Crystal, Space group, Case, Functional, Result
NiZn₃, "I4/mmm, No. 139", -, HSE, "near-Fermi-level density of states (DOS, window half-width ≈ 0.2 eV) 0.202 states/eV per atom; mean magnitude of the group velocity on the Fermi surface 10.49 10⁵ m/s"
CrHf₂In, "P4/mmm, No. 123", -, OFR2, "near-Fermi-level density of states (DOS, window half-width ≈ 0.2 eV) 0.670 states/eV per atom; mean magnitude of the group velocity on the Fermi surface 3.210 10⁵ m/s"
HfMoSe2Te2, P-3m1, on the lattice of HfZrSe2Te2, rVV10, "near-Fermi-level density of states (DOS, window half-width ≈ 0.2 eV) 0.433 states/eV per atom"
CaInLa₂N, "P4/mmm, No. 123", fixed SrLa₂InN cell, HSE, "near-Fermi-level density of states (DOS, window half-width ≈ 0.2 eV) 0.261 states/eV per atom"
ZnPdCuSn, I-4m2, -, GGA-PBEsol, "near-Fermi-level density of states (DOS, window half-width ≈ 0.2 eV) 0.292 states/eV per atom; mean magnitude of the group velocity on the Fermi surface 7.878 10⁵ m/s; isotropic shear modulus μ (Hill approximation) 35.11 GPa; E_VRH 96.56 GPa; elastic stiffness c11 162.4 GPa; elastic stiffness c12 124.4 GPa"
CaScCu2Pb2, P-3m1, -, HISS, "near-Fermi-level density of states (DOS, window half-width ≈ 0.2 eV) 0.336 states/eV per atom"
LaZrCu2Ga2, P-6m2, -, r²SCAN, "near-Fermi-level density of states (DOS, window half-width ≈ 0.2 eV) 0.917 states/eV per atom; directionally averaged bare plasma frequency 2.623 eV; free-carrier plasma energy in the ab plane 2.881 eV; direction-averaged resistivity scaling figure of merit (ρ_0λ) 18.38 10⁻¹⁶ Ω m²; (ρλ)_ab 17.21 10⁻¹⁶ Ω m²; ρ_0λ along c 21.25 10⁻¹⁶ Ω m²"
ZrHf2NbN4, P4/mmm, -, HSE, "near-Fermi-level density of states (DOS, window half-width ≈ 0.2 eV) 0.308 states/eV per atom"
InNSc₂Y, "P4/mmm, No. 123", under uniaxial strain of +0.75% in the [110] direction, HSE12, "near-Fermi-level density of states (DOS, window half-width ≈ 0.2 eV) 0.378 states/eV per atom; E_strain 0.780 meV/atom; stress along the uniaxial loading direction (positive for tension) 1.706 GPa"
SnTi₃, "Pm3̄n, No. 223", -, revTPSS, "near-Fermi-level density of states (DOS, window half-width ≈ 0.2 eV) 1.653 states/eV per atom"
Mo₄Nb, "R3̄m, No. 166", fixed VMo₄ cell, HSE, "near-Fermi-level density of states (DOS, window half-width ≈ 0.2 eV) 0.362 states/eV per atom"
NbSi₂Ti, "Immm, No. 71", fixed TiVSi₂ cell, GGA-PBEsol, "near-Fermi-level density of states (DOS, window half-width ≈ 0.2 eV) 0.505 states/eV per atom; mean magnitude of the group velocity on the Fermi surface 5.381 10⁵ m/s; directionally averaged bare plasma frequency 6.003 eV; direction-averaged resistivity scaling figure of merit (ρ_0λ) 9.102 10⁻¹⁶ Ω m²"
AlRh₂Si₂, "P3̄m1, No. 164", fixed Ni₂AlSi₂ cell, HSE, "near-Fermi-level density of states (DOS, window half-width ≈ 0.2 eV) 0.160 states/eV per atom"
MoReS₆Ti, "Cm, No. 8", -, HSE06+D3(BJ), "near-Fermi-level density of states (DOS, window half-width ≈ 0.2 eV) 0.116 states/eV per atom"
Al₂Sc₃Zn, "P4/mmm, No. 123", -, GGA-PBEsol, "near-Fermi-level density of states (DOS, window half-width ≈ 0.2 eV) 0.566 states/eV per atom; isotropic shear modulus μ (Hill approximation) 47.51 GPa; E_VRH 119.6 GPa; elastic stiffness c11 113.1 GPa; elastic stiffness c12 63.53 GPa; elastic stiffness c13 73.10 GPa"
NbP₂V, "Pmc2₁, No. 26", -, r²SCAN, "near-Fermi-level density of states (DOS, window half-width ≈ 0.2 eV) 0.486 states/eV per atom"